Calculated properties

DFT-r2SCAN run on YMg7 in I4/mmm finished: stiffness coefficient c11 = 51.3 GPa, stiffness coefficient c12 = 39.8 GPa, stiffness coefficient c13 = 32.1 GPa, stiffness coefficient c33 = 55.0 GPa, stiffness coefficient c44 = 42.3 GPa, stiffness coefficient c66 = 39.2 GPa
r2SCAN+rVV10 run on C9H13N3OSSn in P2_1 finished: calculated direct band gap with SOC = 2.28 eV